orthorhombic Cd3ZnS2Te2 (#25) by DFT-HSE06 => computed direct band gap 1.436 eV